Calculated properties

Q: What does a model fitted to full electron-phonon transport (PBEsol, on bands fitted to HSE06's, with spin-orbit coupling) give for Ag2SiTe2Se (space group Cmc2_1)?
A: The peak power factor with holes is 10 μW/(cm K²).

Q: What does r²SCAN+rVV10 give for Al2CTe (space group I-42d)?
A: The net moment is 0.0 μB/atom.